Calculated properties

compound & symmetry & system & functional & ΔHf [eV atom⁻¹] \\
\hline
CuInSeS & Pmm2 & 3 + 3 superlattice & PBEsol & -0.45 \\
Rh2HfAsP & #156 & 1 + 1 superlattice & r2SCAN & -0.88 \\